formula; method; minimum adsorbate–surface C–Ir distance [Å]; r_max(C–C), adsorbate-internal bonds [Å]
CCHCHCHCHC/Ir(100) adsorption system; rev-vdW-DF2; 2.09; 1.51